Computed values

According to HSE06 hybrid DFT, NaLa2TlTe4 (space group No. 10) has a lowest optical-branch frequency at the BZ center (negative for an imaginary mode) of 37.10 1/cm.
At the MACE-MPA-0 (machine-learned potential) level, CaBiS2Br (space group No. 12) shows a ΔEf of -1.3 eV per atom.
According to r2SCAN meta-GGA, SrSc2SnO6 (space group No. 146) (under 4 GPa) has a lowest optical-branch frequency at the BZ center (negative for an imaginary mode) of 122.8 1/cm, an average electronic part of the relative permittivity of 4.087, an orientationally averaged refractive index in the long-wavelength limit of 2.022 and a refractive index difference ne − no of -0.069.
At the r2SCAN+rVV10 level, Cr2Co (space group No. 227) (ε_biax = -1.5% in the (111) plane) shows an atomic volume of 11 Å^3/atom.
According to DFT (PBEsol), Pd2Si (space group No. 166) has a polycrystalline shear wave velocity of 2.606 km/s and an elastic Debye temperature θD of 357.1 K. Experimentally, Pd2Si (P-62m) has a Debye temperature of 337 K (calorimetric, low-temperature specific heat).
At the MACE-MPA-0 (machine-learned potential) level, Sc2O2Se (space group P-3m1) shows a lowest optical-branch frequency at the BZ center (negative for an imaginary mode) of 148.0 1/cm.
At the r2SCAN meta-GGA level, Ta2O5 (space group No. 65) (ε_biax = +0.8% in the (010) plane) (remark: doubtful: two programs disagree under PBEsol) shows a lowest optical-branch frequency at the BZ center (negative for an imaginary mode) of -124.8 1/cm.
According to DFT (PBEsol), NaLiTeO4 (space group No. 82) (uniaxial [110] strain of +1.6%) has an energy relative to the unstrained structure of 0.276 meV per atom and a uniaxial stress (+ tensile, − compressive) of 0.342 GPa.